Calculated properties

EAM (force field) predicts that L10 NiFe has a lowest zone-center optical phonon frequency (negative if imaginary) of 375.9 cm⁻¹. PET-OMAD-S (machine-learned potential) predicts that cubic P4 Si3 [I$\bar{4}$3d, cubic] has a lowest zone-center optical phonon frequency (negative if imaginary) of 101.7 cm⁻¹. MACE-MPA-0 (machine-learned potential) predicts that cubic YAlO$_{3}$ (yttrium monoaluminate) [Pm$\bar{3}$m, cubic] (on the lattice of LaAlO3) has a lowest zone-center optical phonon frequency (negative if imaginary) of -133.8 cm⁻¹. MACE-MPA-0 (machine-learned potential) gives monoclinic Bi1 Cu2 In1 O4 [P2/m, monoclinic] a lowest zone-center optical phonon frequency (negative if imaginary) of 22.71 cm⁻¹. DFT (r2SCAN) gives trigonal ordered Cd$_{0.5}$Zn$_{0.5}$S$_{0.5}$Se$_{0.5}$ [P3m1, trigonal] a lowest zone-center optical phonon frequency (negative if imaginary) of 28.49 cm⁻¹. PET-OMat-S (machine-learned potential) gives tetragonal Cu2 Mn1 Ni2 [I4/mmm, tetragonal] a lowest zone-center optical phonon frequency (negative if imaginary) of 121.6 cm⁻¹. MACE-MPA-0 (machine-learned potential) gives cubic Bi2 Cd2 O7 [Fd$\bar{3}$m, cubic] a lowest zone-center optical phonon frequency (negative if imaginary) of 56.22 cm⁻¹. MACE-MPA-0 (machine-learned potential) gives monoclinic Co1 Ni1 Pd2 [Cm, monoclinic] a lowest zone-center optical phonon frequency (negative if imaginary) of 101.0 cm⁻¹. DFT (PBEsol) predicts that InN (indium mononitride) has a lowest zone-center optical phonon frequency (negative if imaginary) of 83.85 cm⁻¹. EAM (force field) gives hexagonal Ag1 Al1 [P$\bar{6}$m2, hexagonal] (+1.6% biaxial strain in the (0001) plane) (remark: doubtful: it relaxed to a cell whose proportions differ from the given one's by over 8%) a lowest zone-center optical phonon frequency (negative if imaginary) of 82.03 cm⁻¹. PET-OMat-S (machine-learned potential) gives tetragonal Al1 B1 P2 [P$\bar{4}$m2, tetragonal] (+4.5% shear strain between [110] and [001]) a lowest zone-center optical phonon frequency (negative if imaginary) of 191.8 cm⁻¹. MACE-MPA-0 (machine-learned potential) gives tetragonal F7 K2 Mn2 Rb1 [I4/mmm, tetragonal] (+0.5% biaxial strain in the (001) plane) (remark: not the ground state) a lowest zone-center optical phonon frequency (negative if imaginary) of 59.86 cm⁻¹.